Ni3Co3GeSi5 in Pmm2, orthorhombic; DFT (r2SCAN); volume: 11.4 Å³/atom
Fr8HfZrTe8 in Amm2; DFT (r2SCAN); volume: 54.1 Å³/atom
CeRu4Sn6 in I-42m; DFT-PBEsol; volume: 20.7 Å³/atom
MnZnSnCuSe4 in C2, monoclinic; DFT-PBEsol; volume: 24.0 Å³/atom